Within RPBE, a 2D form of ordered Sn₀.₅Ge₀.₅Se₂ is found to have a calculated largest gap near E_F of 0.443 eV and a calculated E_LUMO − E_HOMO of 0.443 eV.
Ta3Ge5Si in C2 was studied in PBE, where its average volume per atom equals 16.1 Å³ per atom.
In experiments on the (110) surface of Ag (Fm-3m), the work function is 4.52 eV (single crystal, (110) face, photoelectric). The (110) surface of Ag in Fm-3m (8.8 Å film) was studied in PBE, where its vacuum work function equals 4.21 eV.
Within r2SCAN, TiMg in Pm3̄m, no. 221 is found to have a calculated VBM–CBM gap of 0.00 eV.
ordered In₀.₅Ga₀.₅As in P3m1, no. 156 was studied in PBE (remark: doubtful: it includes the strain energy of another functional's geometry), where its enthalpy of formation equals -0.24 eV/atom.
Within optB88-vdW, a 2D form of platinum disulphide (PtS₂) in P3̄m1, no. 164 (1-layer-thick film) is found to have an ionization energy of 6.67 eV.
ScGaAl₂N₄(010) in Cm, no. 8 (film 6.5 angstroms in thickness) was studied in PBE, where its ionization energy equals 5.08 eV.
Within r²SCAN+D3(BJ), wurtzite magnesium selenide(101̄0) (film 7.3 angstroms in thickness) (remark: doubtful: it includes the strain energy of another functional's geometry) is found to have a specific surface energy of 0.60 J/m2.